Simulation summary

monoclinic HfO2 [P21/c], Lu on Hf's site, charge -1 by r²SCAN => Bader charge of O (mean over 2 atoms 2.1 Å from the defect's centre) -1.31 e, Bader charge of O (one atom 2.2 Å from the defect's centre, the lower in value of 2 sorts there) -1.37 e, Bader charge of O (one atom 2.2 Å from the defect's centre, the higher in value of 2 sorts there) -1.31 e, Bader charge of O (mean over 3 atoms 2.3 Å from the defect's centre) -1.37 e, Bader charge of Hf (one atom 3.3 Å from the defect's centre) 2.65 e, Bader charge of Hf (mean over 5 atoms 3.4 Å from the defect's centre) 2.65 e
hydroxylated (0001) surface of wurtzite ZnO with 5.6 bridging OH groups per nm², surface O atom (bonded to H and Zn, and to Sn of the adsorbate; 0.7 Å above the adsorbate-free surface's top heavy atom) beside the adsorbed product of the step O-H* + SnI4 → O-SnI3* + HI, adsorption density 0.92 nm⁻² by r2SCAN on r2SCAN+rVV10 geometries (remark: the slab has an unscreened polarization field; the product may have lower forms) => Bader charge of O (ground state) -1.25 e, Bader charge of O (with the core hole, counting its charge) -0.86 e
α-cristobalite SiO2(101) with 4.9 single silanols per nm², O atom (in C10H10O3Sc; bonded to 2 O) of the adsorbed product of the step O-Sc(C5H5)2* + O3 → O-Sc(C5H5)(C5H5O3)* (earlier: ScCp3 binds at O-H and loses Cp as CpH), coverage 0.61 per nm² by r2SCAN on r2SCAN+rVV10 geometries (remark: the product may have lower forms; less sure, as electrons probably drifted into a level that the hole pulls down) => Bader charge of O (with the core hole, counting its charge) -0.02 e, adsorbate's gain of Bader electrons with the core hole (which overstates the charge transfer) 0.10
β-gallia [C2/m], magnesium-sulfur pair (MgGa–SO), charge +1, Ga position with CN 6 and d(Ga–O) = 1.94–2.07 Å, plus O position with CN 3 and d(O–Ga) = 1.84–1.94 Å by r²SCAN => Bader charge of O (one atom 2.2 Å from the defect's centre) -1.35 e, Bader charge of O (one atom 2.3 Å from the defect's centre) -1.34 e, Bader charge of O (one atom 2.4 Å from the defect's centre) -1.35 e, Bader charge of O (one atom 2.5 Å from the defect's centre) -1.34 e, Bader charge of Ga (one atom 2.6 Å from the defect's centre) 1.92 e, Bader charge of Ga (one atom 2.9 Å from the defect's centre) 1.79 e
baddeleyite (zirconium oxide), strontium-vacancy pair (SrZr–VO), O site (3 × Zr, 2.05–2.16 Å), q = 0 by r²SCAN => Bader charge of O (one atom 2.4 Å from the defect's centre) -1.29 e, Bader charge of O (one atom 2.5 Å from the defect's centre) -1.29 e, Bader charge of O (mean over 2 atoms 2.6 Å from the defect's centre) -1.35 e, Bader charge of O (one atom 2.7 Å from the defect's centre) -1.34 e, Bader charge of Zr (one atom 2.8 Å from the defect's centre) 2.59 e, Bader charge of O (one atom 3.0 Å from the defect's centre, the lower in value of 2 sorts there) -1.39 e
bare (0001) surface of α-Al$_{2}$O$_{3}$, O atom (bonded to W, and to Al of the surface) of intact adsorbed WOCl4, adsorption density 0.73 nm⁻² by r2SCAN on r2SCAN+rVV10 geometries (remark: partly dissociated, with a bond stretched by over 18%; at best metastable, as a reacted form is lower; a bond of the surface opens) => Bader charge of O (ground state) -1.01 e
hexagonal La$_{2}$O$_{3}$(0001) hydroxylated to 10.0 OH groups/nm², surface O atom (bonded to H and 2 La; 0.1 Å above the adsorbate-free surface's top heavy atom) beside reacted HCOOH (split into CHO2 (on La) and H (on O)), adsorption density 0.83 nm⁻² by r2SCAN on r2SCAN+rVV10 geometries (remark: one of several forms of this termination; the surface is metastable, as it has a lower form; other products may be lower; a little less sure, as it converged slowly) => Bader charge of O (with the core hole, counting its charge) -0.80 e
cubic indium sesquioxide, antimony substituting for indium (SbIn), q = +2, In site (6 × O, 2.18 Å) by r²SCAN => Bader charge of O (mean over 6 atoms 2.0 Å from the defect's centre) -1.28 e, Bader charge of In (mean over 6 atoms 3.4 Å from the defect's centre) 1.93 e, Bader charge of In (mean over 3 atoms 3.9 Å from the defect's centre) 1.94 e
hafnium zirconate [Pc], aluminum-titanium pair (AlHf–TiHf), -1 charge state, polar o-phase, Hf and Zr ordered on alternate (001) planes by r²SCAN => Bader charge of O (mean over 2 atoms 2.9 Å from the defect's centre) -1.30 e, Bader charge of O (one atom 3.2 Å from the defect's centre) -1.41 e, Bader charge of O (mean over 2 atoms 3.5 Å from the defect's centre) -1.29 e, Bader charge of O (one atom 3.7 Å from the defect's centre, the lower in value of 2 sorts there) -1.39 e, Bader charge of O (one atom 3.7 Å from the defect's centre, the higher in value of 2 sorts there) -1.26 e, Bader charge of Hf (one atom 4.3 Å from the defect's centre) 2.64 e
TaC(001)/monoclinic HfO$_{2}$(001)/TaC(001), O atom (bonded to 2 Hf at 1.96 to 1.98 Å with an angle of 107°; 2.3 Å from the defect's centre; 3.4 Å into the monoclinic HfO2(001) from the electrode's outer plane) at an O vacancy (2.1 Å into the monoclinic HfO2(001) from the electrode's outer plane) in a stack by r²SCAN (remark: one small model of the interface; the stack has a lower, rebuilt form; atoms move off their sites) => Bader charge of O (ground state) -1.28 e, gain of electrons on the atom with a core hole (in the bands within about 1 eV of the Fermi level) 0.00
o-phase Hf$_{0.5}$Zr$_{0.5}$O$_{2}$ MIM stack with TiN(111) as both electrodes, O atom (bonded to 2 Zr at 1.99 to 2.15 Å and 1 Ti at 2.09 Å; 3.0 Å from the defect's centre; 1.9 Å into the orthorhombic Hf0.5Zr0.5O2 from the electrode's outer plane that the polarization points towards) at interstitial H (1.8 Å into the orthorhombic Hf0.5Zr0.5O2 from the electrode's outer plane that the polarization points towards) in a stack by r²SCAN (remark: one small model of the interface; the stack's own moments are left out) => Bader charge of O (ground state) -1.35 e, gain of electrons on the atom with a core hole (in the bands within about 1 eV of the Fermi level) -0.01
MgO [Fm-3m], B on Mg's site next to F on O's site, charge +2, atom: O with 1 B at 1.41 Å and 4 Mg at 2.19 to 2.24 Å, 1.4 Å from the defect by r²SCAN => Bader charge of O (ground state) -1.66 e, change in the Bader charge of O (from the perfect crystal) 0.01 e